Computed values

With r2SCAN, we obtain for BaMgAl3 in I-4m2 (on the lattice of BaMgGa3) a ρλ figure of merit for c-axis transport of 28.55 10⁻¹⁶ Ω m².
With r2SCAN, we obtain for Ta3MoSiP3 in Amm2 a D_calc of 10.08 g/cm3, an avg. NN distance rNN of 2.509 angstrom, a unit cell dimension a of 3.320 angstrom, a unit-cell parameter b of 6.593 angstrom, a unit-cell parameter c of 11.43 angstrom and an average of the 6 shortest interatomic distances from the Si site of 2.547 angstrom.
With PBEsol, we obtain for Y3Hg2Ga in P4/mmm an elastic modulus C33 of 96.09 GPa, an elastic modulus C44 of 46.28 GPa, a Poisson's ratio (Voigt–Reuss–Hill average) of 0.317, a longitudinal sound velocity vl (polycrystalline) of 3.643 km/s, a transverse wave speed cT in a polycrystalline solid of 1.886 km/s and a Debye temperature derived from elastic moduli of 218.6 K.
With MEAM (force field), we obtain for D022 VPd3 in I4/mmm (+1.5% shear strain between [100] and [001]) a lowest zone-centre optic mode frequency (negative when imaginary) of 155.6 cm^-1.
Calculations on CaLaPd2As2 in P-3m1 with PBEsol yield a bulk modulus K of 86 GPa.
With GW (G₀W₀@r2SCAN), we obtain for Ge2Bi2Te3Se3 in Cm a theoretical band gap Eg of 0.87 eV.
With HSE06, we obtain for stannous chloride in C2/m a theoretical min. direct gap of 3.214 eV. In experiments on SnCl2 (Pnma), the band gap is 3.9 eV.
Calculations on SrMgAgAl2 in Imm2 (on the lattice of SrMgInAl2) with r2SCAN yield a density of states within about 0.2 eV of the Fermi energy of 0.497 states/eV per atom, a directionally averaged bare plasma frequency of 5.089 eV and a mean ρ0 × λ over crystal directions of 14.54 10⁻¹⁶ Ω m².
Calculations on Hf3Sc2Zn in P4/mmm with PBEsol (remark: without LO-TO splitting) yield a top zone-centre optical mode of 187 cm^-1.
Calculations on BaSrPb2O6 in Imm2 with PBEsol yield a theoretical min. direct gap of 0.407 eV.
With DSH, we obtain for ordered K0.5Na1.5Se in P-4m2 a theoretical min. direct gap of 3.964 eV.
With PBEsol, we obtain for Al4P2BiSb in P-4m2 a lowest zone-centre optic mode frequency (negative when imaginary) of 45.61 cm^-1.